| formula | symmetry | case | theory | remark | result |
|---|---|---|---|---|---|
| reaction Ru(EtCp)2* → Ru(EtCp)* + (EtCp)* on Ru(10-15) | - | - | harmonic transition-state theory on rev-vdW-DF2 | this method missed its lab check on barriers | log10(kf/s⁻¹) at 200 °C 11.9; log10(kf/s⁻¹) at 300 °C 12.0; log10(kf/s⁻¹) at 400 °C 12.1; log10 of the site-normalized backward rate constant in s⁻¹ at unit coverages, 300 °C -7.3; log10 of the reaction probability per gas-surface collision at 300 °C 0.0 |
| Al(CH3)3I(ads) → Al(CH3)3(ads) + I(ads) on Al-terminated Al3Ti(110) | - | - | r2SCAN+rVV10//rev-vdW-DF2 | the same calculation in rev-vdW-DF2 missed its lab check; only an estimate, as no saddle converged | energy barrier for the surface reaction from the adsorbed initial state 0.18 eV |
| low-cristobalite SiO2 (101) facet terminated by single silanols at 4.9/nm² | - | N atom (in C2H7NSi; bonded to 2 C and Si; accepting an H bond from O) of the adsorbed product of the step O-SiH(NMe2)2* + H → O-SiH(NMe2)* + HNMe2 (earlier: SiH(NMe2)3 binds at O-H and loses NMe2 as HNMe2), coverage 0.61 per nm² | HSE06 ΔSCF on r2SCAN+rVV10 geometries | its lab check passed, but had no case like this; the product may have lower forms | N 1s XPS binding energy referred to the vacuum level of the surface before adsorption and calibrated to a single measured peak 404.84 eV |
| amorphous In-Ga-Zn oxide (In:Ga:Zn = 1:2:1) | - | Zn atom (neighbours O at 1.91, 1.95 and 2.00 Å; H at 1.70 Å; nearest metal Ga at 2.85 Å; 1.7 Å from the defect) at an O vacancy holding one H (charge +1; as H on metal; the missing O was bonded to 1 Ga and 3 Zn; nearest metals Zn at 1.7 Å, Zn at 1.9 Å, Zn at 2.1 Å, Ga at 2.7 Å and In at 3.5 Å) | LAK ΔSCF on r2SCAN geometries | not checked against measurements; a learned potential made the glass; without the cell's charged background, about 0.2 eV higher per unit of positive charge | Zn 2p core-level binding energy shift relative to the Zn average in the defect-free film 0.30 eV |
| the gas-phase reaction [Ag(OtBu)]2 → 2 Ag(OtBu) | - | - | a collision-limit estimate on r2SCAN-D4//PBE0-D3(BJ) | not checked against measurements | log10 of an upper bound on the high-pressure rate constant in s⁻¹ at 200 °C -0.6; log10 of an upper bound on the high-pressure rate constant in s⁻¹ at 300 °C 2.9; log10 of an upper bound on the high-pressure rate constant in s⁻¹ at 400 °C 5.3 |
| gaseous As(NCO)3 | - | name: tris(isocyanato)arsine | ωB97X-D3(BJ) | - | distance from central As to ligand N 1.839 angstrom; narrowest N–As–N angle 94 deg; maximum N-As-N angle 97 deg |
| freestanding HfO2 membrane with (011) faces and 7 cation layers, derived from the monoclinic P21/c polymorph | - | bare | r2SCAN+rVV10 | not checked against measurements | eff. coordination no., cation layer 7 from the higher-vacuum-level side 5.3 |
| amorphous InGaZnO4 of low density (5.24 g/cm³) | - | O atom (of a hydroxyl; neighbours Ga at 1.93 Å (which has 3 O), In at 2.09 Å (5 O), In at 2.62 Å (6 O); H at 1.012 Å; 1.01 Å from the defect) at interstitial H (charge -1; as a hydroxyl; nearest metals Ga at 2.5 Å, In at 2.6 Å, In at 2.8 Å, In at 2.8 Å and In at 3.1 Å) | r2SCAN meta-GGA | not checked against measurements; a learned potential made the glass; metals trap two of the electrons, and in HSE06 such forms are almost never as stable as charge +1; without the cell's charged background, about 0.2 eV higher per unit of positive charge; with the core hole its sign may differ | initial-state O 1s core-level shift (CLS) from the mean O binding energy in the defect-free film 0.66 eV; initial-state oxygen 1s core-electron binding energy minus that of the same atom without the defect 0.13 eV |
| WOI adsorbed on Si-terminated tetragonal WSi2(112) | - | - | rev-vdW-DF2 | this method missed its lab check | adsorption energy ΔE_ads (exothermic negative) -6.29 eV; energy of formation from W(s), HI(g), H2O(g) and H2(g) -2.19 eV |
| [Zn(NH3)(H2O)5]²⁺(aq) | - | octahedral, singlet | B3LYP-D4/C-PCM with no outer waters | - | Zn–N distance to coordinated ammonia 2.079 angstrom; r_min(Zn–O_water) 2.152 angstrom; longest Zn–OH2 bond length 2.170 angstrom |
| polar orthorhombic (Pca21) Hf0.5Zr0.5O2 with Si on 6.25% of the cation sites | - | (001) film at -3% biaxial strain, one quasi-random Hf15Zr15Si2O64 cell | r2SCAN+rVV10 | - | effective coordination number of silicon 4.6; average bond length lav of Si 1.740 angstrom; effective coordination number of hafnium 6.7; average bond length lav of Hf 2.109 angstrom; effective coordination number of zirconium 6.6; average bond length lav of Zr 2.122 angstrom |
| β-Si3N4 | P63/m | P on Si's site next to interstitial H, charge +1, spin 1/2, about C1 symmetry, nucleus: N with 3 Si at 1.73 to 1.75 Å, 2.41 Å from the atom with the most spin | HSE06 hybrid DFT | this charge is never the stable one | ¹⁴N isotropic hyperfine coupling constant 5.63 MHz; ¹⁴N anisotropic hyperfine constant b (A∥ = a + 2b) 2.84 MHz; ¹⁴N nuclear quadrupole coupling constant -2.35 MHz; asymmetry of the EFG tensor 0.05; net spin within the atom's Voronoi cell 0.045 electrons; s-orbital spin population in the atom's PAW sphere 0.003 electrons |
| MoF6 on unpassivated RuAl(110) | - | coverage 1.00 per nm², intact | r2SCAN+rVV10 | partly dissociated, with a bond stretched by over 18%; at best metastable, as a reacted form is lower in r2SCAN+rVV10 | q_ads (Bader, net) -2.30 e; work function change upon adsorption 0.91 eV |
| AlF3* → AlF2* + F* on Rh(211) | - | - | optB88-vdW//rev-vdW-DF2 | this method puts whole depositions too far uphill | ΔEr (each adsorbed species calculated separately) 0.58 eV |
| single interstitial Cu atom in a-GeSe2 | - | charge +1, mean over cells | DD-PBE0 on r2SCAN geometries | not checked against measurements; a learned potential made the glass; the guest binds to a flaw of the glass in some cells | migration energy barrier to a distance of 10 Å, referenced to the lowest site 0.84 eV |
| gaseous H2O | - | 10 Pa in 100 Pa of N2 | unimolecular rate theory on ωB97M(2)//PBE0-D3(BJ) | the same calculation in ωB97M-V missed its lab check on main-group rates | log10 of an upper bound on the summed rates of all one-step unimolecular decomposition channels in s⁻¹ at 100 °C -60.2; log10 of an upper bound on the summed rates of all one-step unimolecular decomposition channels in s⁻¹ at 200 °C -45.7; log10 of an upper bound on the summed rates of all one-step unimolecular decomposition channels in s⁻¹ at 300 °C -36.3; log10 of an upper bound on the summed rates of all one-step unimolecular decomposition channels in s⁻¹ at 400 °C -29.6 |